| formula | system | method | remark | impurity segregation energy with respect to the substitutional position in bulk Ru (negative = attractive) [eV] |
|---|---|---|---|---|
| Pd at the (11-21)[1-100] symmetric tilt grain boundary in hcp Ru | substituting on the most compressed Ru site, one solute atom per 0.84 nm² | r²SCAN | this method missed its lab check | -0.09 |